According to DFT-r2SCAN, the (10$\bar{1}$4) surface of rhombohedral Sn$_4$P$_3$ [R$\bar{3}$m] (Sn termination above P) has a WF of 4.3 eV. At the DFT-r2SCAN level, the (10$\bar{1}$0) surface of hexagonal CoRu$_7$ [P$\bar{6}$m2] (2 Ru termination above CoRu) shows a WF of 4.7 eV.